| formula | symmetry | system | method | remark | E_f [eV] |
|---|---|---|---|---|---|
| In2PAs | Cm, No. 8 | neutral phosphorus vacancy (site 2 of 4), 32-atom cell, μi = μi(pure element) | r2SCAN+SOC | doubtful: it includes the strain energy of another functional's geometry | 2.76 |